Q: What does r2SCAN+rVV10 give for NaBeScTe3 (Cmcm)?
A: The avg. Bader vol. (Na) is 10.6 Å3, the avg. Bader vol. (Be) is 3.2 Å3, the avg. Bader vol. (Sc) is 11.6 Å3 and the avg. Bader vol. (Te) is 45.2 Å3.

Task: estimate the r²SCAN result for WMnRuAl (F-43m).
Answer: interband ε2 at 3 eV 44 and interband ε2 at 5 eV 10